First-principles data

At the HSE06 hybrid DFT level, the oxygen interstitial (O_i) in rhombohedral InSe shows a nearest-neighbour O–In distance, charge state 0 of 2.00 angstrom. At the DD-RSH-CAM level, an oxygen substitutional on phosphorus (O_P) in InP shows a nearest-neighbour O–In distance, charge state -1 of 2.23 angstrom and a displacement of O from the lattice site in charge state -1 of 0.07 angstrom.